DFT results

compound & symmetry & method & E$_{form}$ [eV atom⁻¹] & measured \\
\hline
LiNO2 & Amm2 & MACE-MPA-0 (machine-learned potential) & -1.0 & LiNO2 (phase not stated): formation enthalpy -89 kcal/mol (298 K) \\
barium calcium iridium nitride (BaCaIr$_{2}$N$_{2}$) & No. 115 & DFT (LDA) & -0.8 & - \\